First-principles data

| Crystal | Method | Remark | Forward activation barrier from the adsorbed reactant [eV] |
|---|---|---|---|
| scission of surface-bound CNH into surface-bound NH and a carbon adatom on Ru(10-15) | optB88-vdW//rev-vdW-DF2 | the same calculation in rev-vdW-DF2 missed its lab check | 1.10 |